* the product complex of the gas-phase abstraction Al(CH3)3 + NH2 → Al(CH2)(CH3)2 + NH3, doublet: PW6B95-D3(BJ)//ωB97X-D3(BJ) (remark: not checked against measurements) enthalpy minus the summed enthalpies of the isolated reactants, all at 298 K -126.4 kJ/mol
* an intermediate of the gas-phase ligand exchange Hf(N(CH3)2)4 + AlCl3 → Hf(N(CH3)2)3Cl + Al(N(CH3)2)Cl2, singlet, with both the old and the new bonds: PW6B95-D3(BJ)//ωB97X-D3(BJ) (remark: not checked against measurements) enthalpy minus the summed enthalpies of the isolated reactants, all at 298 K -217.1 kJ/mol
* reactant complex of the gas-phase abstraction Rh(EtCp)(CO)2 + NH2 → Rh(cyclo[C(CHCH3)CHCHCHCH])(CO)2 + NH3, doublet: r2SCAN-D4//ωB97X-D3(BJ) (remark: not checked against measurements) enthalpy minus the summed enthalpies of the isolated reactants, all at 298 K -21.5 kJ/mol
* the product complex of the gas-phase silylation Mo(CH2CHCH2)Cp(CO)2 + Si2Cl6 → Mo(SiCl3)Cp(CO)2 + SiCl3CH2CHCH2, singlet: PW6B95-D3(BJ)//ωB97X-D3(BJ) (remark: not checked against measurements) enthalpy minus the summed enthalpies of the isolated reactants, all at 298 K -91.3 kJ/mol